First-principles data

Within PET-OMat-S+D3(BJ) (machine-learned potential), Rb2AgRhCl6 (space group P-3m1) is found to have a bulk modulus of 14 GPa.
Within r2SCAN, As₂NbTi₂Zr (space group Cmcm) is found to have a bulk modulus of 157 GPa.
Within PBEsol, cubic Br₆K₂Re (remark: not the ground state) is found to have a bulk modulus of 15 GPa.
Within PBEsol, O₃RuTi (space group P2₁/m) is found to have a bulk modulus of 123 GPa.
Within PBEsol, CaMnRuSi₂ (space group I4̄m2) is found to have a bulk modulus of 120 GPa.
Ag₃Pd₅ (space group Cmmm) was studied in r2SCAN, where its bulk modulus equals 150 GPa.
Within MACE-MPA-0 (machine-learned potential), Co4Ni (space group C2/m) is found to have a bulk modulus of 211 GPa.
In experiments on BaF2 (Fm-3m), the bulk modulus is 57 GPa (cubic, polycrystal, 293 K). cubic BaF₂ (space group Fm3̄m) was studied in r2SCAN, where its bulk modulus equals 61 GPa.
Mn3PtS8 (space group R-3m) was studied in rVV10, where its bulk modulus equals 40 GPa.
MgPtZn (space group F4̄3m) was studied in r2SCAN, where its bulk modulus equals 94 GPa.
AuCo₈ (space group I4/mmm) was studied in MACE-MPA-0 (machine-learned potential), where its bulk modulus equals 178 GPa.
Within r2SCAN, As₂HfTi₂Zr (space group Cmcm) is found to have a bulk modulus of 148 GPa.